Computed values

Crystal & Symmetry & Theory & Result \\
\hline
barium palladium germanide (Ba$_{3}$Pd$_{2}$Ge$_{4}$) & C2/m, No. 12 & r2SCAN & modulus of rigidity 26.3 GPa; elastic modulus 67.8 GPa; ν 0.29; density 6.21 g/cc; B 52.4 GPa; universal anisotropy index A^U 0.32 \\
BaCuGa$_{3}$ intermetallic & Cmcm, No. 63 & r2SCAN & electron occupation of the 4p subshell per gallium atom 2.3; gallium 4p band centre (filled states only, Fermi level at zero) -2.77 eV \\